DFT results

The 24 In atoms in amorphous indium gallium zinc oxide with an atomic ratio of In:Ga:Zn = 2:3:1 (pristine structure from quench run 5) was studied in r2SCAN (remark: such values missed their lab check, which had only other elements; a learned potential made the glass), where its overall mean magnitude of the ¹¹⁵In NMR quadrupolar coupling C_Q equals 198 MHz, its mean absolute ¹¹⁵In quadrupolar coupling constant C_Q over the 8 sites coordinated by 5 O atoms equals 201 MHz and its mean absolute ¹¹⁵In quadrupolar coupling constant C_Q over the 16 sites coordinated by 6 O atoms equals 197 MHz.
Within LAK on r2SCAN geometries, amorphous indium gallium zinc oxide with an atomic ratio of In:Ga:Zn = 3:1:1 (defect-free) (remark: such values missed their lab check, which had only other elements; a learned potential made the glass) is found to have a mean ¹¹⁵In NQCC magnitude (C_Q, average of 8 quenched configurations) of 199 MHz, a mean absolute C_Q(¹¹⁵In), min. of 8 quenched samples of 184 MHz, an upper end of the range of mean ¹¹⁵In C_Q magnitudes across 8 quenched samples of 212 MHz and a 1σ of the mean absolute ¹¹⁵In C_Q over 8 quenched samples of 9 MHz.
Within HSE06 on r2SCAN geometries, the 30 In atoms in amorphous indium gallium zinc oxide with an atomic ratio of In:Ga:Zn = 5:1:6 (pristine structure from quench run 5) (remark: such values missed their lab check, which had only other elements; a learned potential made the glass) is found to have an overall mean magnitude of the ¹¹⁵In NMR quadrupolar coupling C_Q of 205 MHz, a mean absolute ¹¹⁵In quadrupolar coupling constant C_Q over the 19 sites coordinated by 5 O atoms of 215 MHz and a mean absolute ¹¹⁵In quadrupolar coupling constant C_Q over the 10 sites coordinated by 6 O atoms of 188 MHz.
an amorphous ternary oxide containing indium and gallium in a mole ratio of 1 to 1 (defect-free) was studied in r2SCAN with semicore states (remark: such values missed their lab check, which had only other elements; a learned potential made the glass), where its mean ¹¹⁵In NQCC magnitude (C_Q, average of 8 quenched configurations) equals 233 MHz, its mean absolute C_Q(¹¹⁵In), min. of 8 quenched samples equals 211 MHz, its upper end of the range of mean ¹¹⁵In C_Q magnitudes across 8 quenched samples equals 249 MHz and its 1σ of the mean absolute ¹¹⁵In C_Q over 8 quenched samples equals 11 MHz.
The 18 In atoms in amorphous In-Zn oxide (In:Zn = 1:3) (defect-free, quenched sample 5) was studied in HSE06 on r2SCAN geometries (remark: such values missed their lab check, which had only other elements; a learned potential made the glass), where its overall mean magnitude of the ¹¹⁵In NMR quadrupolar coupling C_Q equals 210 MHz, its mean absolute ¹¹⁵In quadrupolar coupling constant C_Q over the 7 sites coordinated by 5 O atoms equals 213 MHz and its mean absolute ¹¹⁵In quadrupolar coupling constant C_Q over the 9 sites coordinated by 6 O atoms equals 197 MHz.